(101) surface of α-cristobalite SiO2 with 4.9 Q³ silanols/nm², band of the bend of OH bonded to Si (mixed with the Si-O stretch of OH bonded to Si; 2 modes per cell) at the reacting site after the step O-H* + SiH3(NiPr2) → O-SiH3* + HNiPr2, cell covering 1.6 square nanometres | PBEsol (remark: such values missed their lab check in r2SCAN+rVV10; another conformer than in r2SCAN+rVV10; the product may have lower forms) | intensity-weighted ⟨ν̃_harm⟩: 873 cm-1